Computed values

| compound | case | method | remark | result |
|---|---|---|---|---|
| a-InGaZnO4 (cooling rate 270 K/ps) | Ga atom (bonded to 4 O; 3.09 Å from the defect) at interstitial H (charge -1; as H on metal; nearest metals Ga at 1.6 Å, Zn at 2.3 Å, Zn at 2.5 Å, In at 3.1 Å and Ga at 3.1 Å) | r²SCAN | such values missed their lab check; a learned potential made the glass; usually not the lowest form at this charge | ⁷¹Ga NMR quadrupolar coupling parameter C_Q 20.8 MHz; ηQ 0.74 |
| Cl atom loss from gaseous WF3Cl3 to form WF3Cl2 | - | r2SCAN-D4//ωB97X-D3(BJ) | not checked against measurements | bond dissociation energy (BDE) at 0 K 3.02 eV |
| amorphous SiO2 with 4.1 Si-CH3 per nm² | reaction RuO4 → RuO4* (with its Ru=O added across a bond of the surface's Si, which opens), 1.45 nm² cell, gas at 10 Pa | transition-state theory on r2SCAN+rVV10 | this method missed its lab check on sticking probabilities; a lower, reacted state exists; may include the release of crowding strain; one patch of a glass that a learned potential made; the slab may have a lower form; with estimated vibrations | log10 of the prefactor of the reaction from the adsorbed state in s⁻¹ at 250 °C 11.6; log10[k(250 °C)/s⁻¹] for the adsorbed precursor state reacting -5.8 |
| amorphous indium gallium zinc oxide with an atomic ratio of In:Ga:Zn = 3:1:2 | O atom (bonded to 2 In and 1 Ga; 3.28 Å from the defect) at interstitial H (charge +1; as a hydroxyl; nearest metals Zn at 2.5 Å, In at 2.5 Å, Zn at 2.7 Å, In at 2.8 Å and Ga at 3.5 Å) | HSE06 on r2SCAN geometries | such values missed their lab check; a learned potential made the glass; includes a lasting rearrangement of the glass | C_Q(¹⁷O) 5.77 MHz |
| Sn_2 cluster on the clean α-Al2O3(0001) surface | energetically preferred flat adsorption geometry | r2SCAN+rVV10 | - | shortest Sn-Sn bond length in the cluster 2.79 angstrom; shortest distance to a surface O atom 2.28 angstrom; total Bader charge of the cluster 0.21 e; net spin magnetization of the cluster by Hirshfeld partitioning 0.0 Bohr magnetons; E_adh, frozen free-cluster reference (positive = bound) 2.39 eV |
| HfO2 + 6.25 at.% Ti (cation basis), orthorhombic Pbca, antipolar | epitaxial constraint: polar phase (111), biaxial strain +2%, orientation of lowest energy for this phase, 1 SQS, Hf30Ti2O64 | LDA | not checked against measurements | energy relative to the polar o-phase (Pca2_1) film -3.4 meV per formula unit |
| XeF2 on an otherwise clean W(110) surface | coverage 0.88 per nm², reacted: split into Xe (on W) and 2 × F (on W), 2 Xe-F bonds opened | rev-vdW-DF2 | - | length of the shortest adsorbate-to-surface F-W bond 2.14 angstrom |
| clean Ru(0001) surface | (cyclopentadienyl)trimethoxohafnium adsorbed on a full inhibitor layer of aniline (bound by aniline → C6H6N* + ½ H2; 1.9 per nm²), A = 1.57 nm² per cell | transition-state theory on rev-vdW-DF2//r2SCAN+rVV10 | not checked against measurements; with estimated vibrations | log10[k_des,mol (s⁻¹)] at 150 °C 12.4 |